Computed values

At the transition-state theory on optB88-vdW//r²SCAN+rVV10 level, the reaction [C2H3O2]* + AlMe2(OiPr) → Me* + [C2H3O2]AlMe(OiPr)* (AlMe2(OiPr) = isopropoxodimethylaluminium) at a full inhibitor layer of acetic acid (bound by AcOH + OH* → C2H3O2* + H2O; 5.4 per nm²) on amorphous Al₂O₃ surface bearing 7.2 OH groups per nm² (1.11 nm² supercell, gas pressure 10 Pa) (remark: not checked against measurements; one patch of a glass that a learned potential made; the reference layer relaxed to a lower form; the slab has a lower form; with estimated vibrations) shows a log k (base 10, k in s⁻¹) for the surface reaction from the adsorbed state at 250 °C of -10.3.